Computed values

DFT (PBE) run on GaScBN3 in P3m1 finished: directional harmonic mean hole mass ⟨1/m_h*⟩⁻¹ = 0.696 m_e
optB86b-vdW run on Tl3ClBr2 in P-6m2 finished: directional harmonic mean hole mass ⟨1/m_h*⟩⁻¹ = 0.349 m_e
PBE+D3(BJ) run on W4Se5Te3 in Cm (remark: doubtful) finished: directional harmonic mean hole mass ⟨1/m_h*⟩⁻¹ = 1.107 m_e
LAK run on AgCd2CCl in P4/mmm finished: directional harmonic mean hole mass ⟨1/m_h*⟩⁻¹ = 0.489 m_e
rSCAN run on WMoSe2Te2 in Imm2 finished: directional harmonic mean hole mass ⟨1/m_h*⟩⁻¹ = 1.175 m_e
PBE+D4 run on NaBiO2 (sodium bismuth oxide) in C2/c, +1.5% uniaxial strain along [001] finished: directional harmonic mean hole mass ⟨1/m_h*⟩⁻¹ = 0.443 m_e, elastic strain energy = 1.313 meV/atom, stress along the uniaxial loading direction (positive for tension) = 1.792 GPa
LDA (VWN) run on Pb3GeSSe2Te, sheet (remark: doubtful) finished: directional harmonic mean hole mass ⟨1/m_h*⟩⁻¹ = 0.184 m_e
DFT (PBE) run on SiO2 in P6322 (remark: doubtful) finished: directional harmonic mean hole mass ⟨1/m_h*⟩⁻¹ = 1.723 m_e
r2SCAN meta-GGA run on AsAlO3 in R3m finished: directional harmonic mean hole mass ⟨1/m_h*⟩⁻¹ = 1.450 m_e
DFT-LDA run on Na2CuClBr2 in P3m1 (remark: doubtful) finished: directional harmonic mean hole mass ⟨1/m_h*⟩⁻¹ = 2.108 m_e
r2SCAN meta-GGA run on defect chalcopyrite ZnGa2Se4, -1% biaxial strain in the (001) plane finished: directional harmonic mean hole mass ⟨1/m_h*⟩⁻¹ = 0.332 m_e, elastic strain energy = 1.175 meV/atom, mean in-plane stress σ_∥ (positive = tensile) = -0.674 GPa
DFT-LDA run on Zr2Br5Cl3 in P1, +2.4% biaxial strain in the (010) plane, other dimensions held (remark: doubtful) finished: directional harmonic mean hole mass ⟨1/m_h*⟩⁻¹ = 1.500 m_e
DFT (PBE) run on InGaB2N4 in P-42m finished: directional harmonic mean hole mass ⟨1/m_h*⟩⁻¹ = 0.472 m_e, Hill shear modulus = 131.2 GPa, Young's modulus (Voigt–Reuss–Hill average) = 328.7 GPa, c11 = 333.1 GPa, c12 = 153.4 GPa
r²SCAN+D3(BJ) run on In4Ga4SSe7 in Pm, -1.2% uniaxial strain along [010] finished: directional harmonic mean hole mass ⟨1/m_h*⟩⁻¹ = 0.286 m_e, elastic strain energy = 0.939 meV/atom, stress along the uniaxial loading direction (positive for tension) = -0.922 GPa
DFT (PBEsol) run on HfTiO4 (hafnium titanium oxide) in Pmmn, at 4 GPa (remark: doubtful) finished: directional harmonic mean hole mass ⟨1/m_h*⟩⁻¹ = 1.081 m_e
r²SCAN+rVV10 run on As3N5 in Imm2, +2.4% biaxial strain in the (100) plane, other dimensions held finished: directional harmonic mean hole mass ⟨1/m_h*⟩⁻¹ = 1.375 m_e, elastic strain energy = 6.453 meV/atom, mean in-plane stress σ_∥ (positive = tensile) = 4.027 GPa
r²SCAN+D4 run on CsInO2 (cesium indium oxide) in P63/mmc finished: directional harmonic mean hole mass ⟨1/m_h*⟩⁻¹ = 0.979 m_e
DFT (PBE) run on Mg3Zn5O8 (magnesium zinc oxide) in Pm (remark: doubtful: the differences between the cells may be largely numerical noise or rounding) finished: directional harmonic mean hole mass ⟨1/m_h*⟩⁻¹ = 0.765 m_e
DFT (PBE) run on W4Se7S in Cm finished: directional harmonic mean hole mass ⟨1/m_h*⟩⁻¹ = 0.811 m_e
PBE+D3(BJ) run on MgSnZn2O4 (magnesium tin zinc oxide) in C2/m (remark: doubtful) finished: directional harmonic mean hole mass ⟨1/m_h*⟩⁻¹ = 1.130 m_e
PBE+D3(BJ) run on SiSe2 in Ibam, -3.6% uniaxial strain along [001] finished: directional harmonic mean hole mass ⟨1/m_h*⟩⁻¹ = 1.225 m_e, elastic strain energy = 9.962 meV/atom, stress along the uniaxial loading direction (positive for tension) = -3.081 GPa
r2SCAN meta-GGA run on InAlSb2 in P3m1, +2% uniaxial strain along [11-20] finished: directional harmonic mean hole mass ⟨1/m_h*⟩⁻¹ = 0.133 m_e, elastic strain energy = 2.810 meV/atom, stress along the uniaxial loading direction (positive for tension) = 1.384 GPa
GLLB-SC run on GeO2 in Ima2 (remark: doubtful) finished: directional harmonic mean hole mass ⟨1/m_h*⟩⁻¹ = 6.676 m_e
revTPSS run on PbSnTi2O6 (lead tin titanium oxide) in P4/mmm finished: directional harmonic mean hole mass ⟨1/m_h*⟩⁻¹ = 0.375 m_e